formula; symmetry; system; functional; mean atomic volume [A^3/atom]
ordered NiSn1.25Ge0.75; P-43m, No. 215; +0.8% [001] uniaxial strain; HISS; 18